First-principles data

We ran HISS on a neutral Ti-on-Zr antisite in a sheet of Zr2TiSe6 (36-atom cell) and found that its computed largest eigenvalue gap in the neighborhood of the Fermi level is 1.208 eV and its computed E_LUMO − E_HOMO is 1.208 eV.